First-principles data

TASK predicts that interstitial O near the interface of monoclinic HfO2(001) on amorphous SiO2 (5.4 Å into the amorphous SiO2 from interface 2, bonded to 2 Si at charge 0, bonded to 2 Si at charge -2) (remark: one site in one model; a metastable level in HSE06; the defect moves or rebonds away from this site; the same calculation in HSE06 missed its lab check) has a CTL (0/-1) relative to the m-HfO<sub>2</sub> VBM of 1.43 eV.